DFT results

compound  symmetry  theory  remark  ΔEf [eV/atom]
Pb4SSe2Te  Cm  PBEsol  -  -0.49
Al4As3Sb  Pmm2  LAK  -  -0.47
ZrTaC2  R-3m  PBEsol  -  -0.86
Zn4SiS6  Cc  r2SCAN  doubtful: it includes the strain energy of another functional's geometry  -0.85
Fe3Co2Pt  P-3m1  MACE-MPA-0 (machine-learned potential)  -  -0.06
Sr2H3NO6  P-62m  LDA  doubtful: it includes the strain energy of another functional's geometry  -1.89
Al2PAs  R3m  PBE  -  -0.55
Hf3ZrN4  Pm-3m  PBEsol  -  -1.89
AuInTeSe  R3m  PET-OMAD-S (machine-learned potential)  -  -0.17
VSeTe  P-3m1  TPSS  doubtful: it includes the strain energy of another functional's geometry  -0.51
RhPtCu2Al8  C222  MACE-MPA-0 (machine-learned potential)  -  -0.48
Pd3Au3Al2  R-3m  rev-vdW-DF2  doubtful: it includes the strain energy of another functional's geometry  -0.41